DFT results

crystalline TiN gate on a-HfO2, interfacial oxygen 7 nm⁻² by r2SCAN with HSE06 band edges (remark: a learned potential made the glass; doubtful) -> φBp 2.426 eV